formula & space group & method & result \\
\hline
tetragonal Au2Sr4BaO8 & I4/mmm, no. 139 & DFT-r2SCAN & G-modulus 38.4 GPa; modulus of elasticity in tension 102 GPa; Poisson ratio 0.33; volumetric mass density 7.16 g/cm³; hydrostatic bulk modulus 98.5 GPa; universal elastic anisotropy (A_U) 2.3 \\
orthorhombic manganese orthosilicate & Pnma, no. 62 & r2SCAN+U & average QTAIM charge of Mn 1.56 e; average QTAIM charge of Si 3.29 e; average QTAIM charge of O -1.60 e \\
Sc2Ni3Ga & P63/mmc & DFT-r2SCAN & real part of the relative permittivity at 633 nm -9.0; optical dielectric constant (imaginary part, 633 nm) 26 \\
monoclinic NbBaCsO4 & P2_1/m, no. 11 & r2SCAN+rVV10 & magnitude of e²qQ/h at the Ba site 38.0 MHz; highest ν_NQR(Ba) 19.6 MHz; V_zz(Nb) -8.23 ×10²¹ V/m²; EFG asymmetry parameter η at the Nb site 0.03; magnitude of e²qQ/h at the Nb site 63.7 MHz; highest ν_NQR(Nb) 10.6 MHz \\
tetragonal Co2NbSc & P4/mmm, no. 123 & DFT-r2SCAN & Drude plasma energy ħΩ_p 3.53 eV; v_F,rms 3.78 ×10⁵ m/s; resistivity–mean free path product (ρλ) 16.5 ×10⁻¹⁶ Ω m²; lowest Drude plasma frequency 2.69 eV; largest principal value of ω_p 3.88 eV; ρλ product along the best axis 13.8 ×10⁻¹⁶ Ω m² \\
hexagonal AlNi4As3 & P-6m2, no. 187 & DFT-r2SCAN & NN Ni–As separation 2.36 Å; NN Ni–Al separation 2.43 Å \\
hexagonal Co3Mg2Si & P6_3/mmc, no. 194 & DFT-r2SCAN & C11 259 GPa; C12 83.5 GPa; C13 60.3 GPa; C33 229 GPa; C44 69.6 GPa \\
rhombohedral PuMn2CsCl8 & R-3, no. 148 & DFT-HSE06 & maximum absolute site-projected moment within Pu spheres 4.72 μB; maximum absolute site-projected moment within Mn spheres 4.28 μB \\
orthorhombic BeCs2Se2 & Cmmm, no. 65 & r2SCAN+rVV10 & Cs 5p PDOS per atom integrated over occupied states 5.9; centre of gravity of the occupied Cs 5p states with respect to the top of the valence band -8.10 eV; Se 4p PDOS per atom integrated over occupied states 4.9; centre of gravity of the occupied Se 4p states with respect to the top of the valence band -1.20 eV \\
triclinic Pt3Ni2 & P-1, no. 2 & DFT-r2SCAN & compression modulus 226 GPa \\
cubic Ga6TcGd2 & Fm-3m, no. 225 & DFT-r2SCAN & Gd 5d PDOS per atom integrated over occupied states 2.2; occupied Gd 5d band centre relative to E_F -2.79 eV; Gd 4f PDOS per atom integrated over occupied states 7.1; occupied Gd 4f band centre relative to E_F -5.58 eV; Tc 4d PDOS per atom integrated over occupied states 6.2; occupied Tc 4d band centre relative to E_F -2.28 eV \\
orthorhombic Bi3Pd2Ba2 & Cmcm, no. 63 & r2SCAN+rVV10 & Ba 5d contribution to N(E_F) in states per eV per Ba atom 0.30; Pd 4d contribution to N(E_F) in states per eV per Pd atom 0.29; Bi 6s contribution to N(E_F) in states per eV per Bi atom 0.022; Bi 6p contribution to N(E_F) in states per eV per Bi atom 0.38 \\
trigonal PbLiNaF6 & P-31c, no. 163 & DFT-r2SCAN & compression modulus 35 GPa \\
cubic Ta4GaTe4S4 & F-43m, no. 216 & DFT-HSE06 & maximum absolute site-projected moment within Ta spheres 0.15 μB \\
ZrFe4In & F-43m & DFT-r2SCAN & wavelength of the dip in reflectivity 740 nm; R at the reflectance dip 52 % \\
BaLaZnRuO6 & P1 & DFT-r2SCAN & V_zz(Ru) -0.47 ×10²¹ V/m²; EFG asymmetry parameter η at the Ru site 0.78; magnitude of e²qQ/h at the Ru site 5.20 MHz; highest ν_NQR(Ru) 1.43 MHz \\
hexagonal Y2RbCsSe4 & P-6m2, no. 187 & r2SCAN+rVV10 & energy offset between the first and second valence bands 0.00 eV \\
trigonal BiSnAu4La2 & P-3m1, no. 164 & DFT-r2SCAN & CIE L* 75; a* value 7; CIELAB yellow-blue coordinate b* 0.00; chroma in the CIE L*a*b* colour space 7 \\
trigonal Li2ZrP2O8 & P-3, no. 147 & DFT-HSE06 & theoretical energy band gap 5.66 eV \\
La2RhPtIn4 & Amm2 & DFT-r2SCAN & La 5d PDOS per atom integrated over occupied states 2.1; occupied La 5d band centre relative to E_F -2.65 eV; La 4f PDOS per atom integrated over occupied states 0.2; occupied La 4f band centre relative to E_F -1.86 eV; Rh 4d PDOS per atom integrated over occupied states 8.4; occupied Rh 4d band centre relative to E_F -2.38 eV \\
monoclinic ScAgSrTe3 & P2_1/m, no. 11 & r2SCAN+rVV10 & effective mass of electrons 0.52 m0 \\
tetragonal GaNi5Te2 & I4/mmm, no. 139 & r2SCAN+rVV10 & V_zz(Ga) -1.01 ×10²¹ V/m²; EFG asymmetry parameter η at the Ga site 0.00; magnitude of e²qQ/h at the Ga site 4.18 MHz; highest ν_NQR(Ga) 2.09 MHz; V_zz(Te) -12.6 ×10²¹ V/m²; EFG asymmetry parameter η at the Te site 0.00 \\
monoclinic CuH2P2O7 & C2/c, no. 15 & DFT-HSE06 & theoretical min. direct gap 4.56 eV \\
monoclinic AgY6Se5 & C2/m, no. 12 & DFT-r2SCAN & Ag 4d contribution to N(E_F) in states per eV per Ag atom 0.037; Y 4d contribution to N(E_F) in states per eV per Y atom 0.59; Se 4p contribution to N(E_F) in states per eV per Se atom 0.073 \\
tetragonal Ir9Fe2Cr & P4/mmm, no. 123 & DFT-r2SCAN & Fermi-level DOS including spin-orbit effects 0.81 per eV per atom; cohesion energy calculated with SO coupling 5.99 eV/atom \\
orthorhombic Co5MnHf6 & Cmmm, no. 65 & DFT-r2SCAN & Hf 5d contribution to N(E_F) in states per eV per Hf atom 0.48; Mn 3d contribution to N(E_F) in states per eV per Mn atom 0.59; Co 3d contribution to N(E_F) in states per eV per Co atom 0.21 \\
FeNi5Pd2 & I4/mmm & DFT-r2SCAN & Fe 3d contribution to N(E_F) in states per eV per Fe atom 0.15; Ni 3d contribution to N(E_F) in states per eV per Ni atom 0.63; Pd 4d contribution to N(E_F) in states per eV per Pd atom 0.44 \\
trigonal PuLi3Sb2 & P-3m1, no. 164 & DFT-r2SCAN & average QTAIM charge of Li 0.86 e; average QTAIM charge of Pu 1.45 e; average QTAIM charge of Sb -2.01 e \\
Hf2Zn2Ga & Cmmm & DFT-r2SCAN & real part of the relative permittivity at 633 nm 2.4; optical dielectric constant (imaginary part, 633 nm) 20 \\
Ag3BiCl7 & Cm & r2SCAN+rVV10 & total magnetic moment per atom 0.00 Bohr magnetons per atom \\
orthorhombic CoTaB & Pmmn, no. 59 & DFT-r2SCAN & N(E_F) 0.28 per eV per atom \\
tetragonal RhMo & P4/mmm, no. 123 & DFT-r2SCAN & V_zz(Mo) 1.22 ×10²¹ V/m²; EFG asymmetry parameter η at the Mo site 0.00; magnitude of e²qQ/h at the Mo site 0.649 MHz; highest ν_NQR(Mo) 0.195 MHz; V_zz(Rh) 0.57 ×10²¹ V/m²; EFG asymmetry parameter η at the Rh site 0.00 \\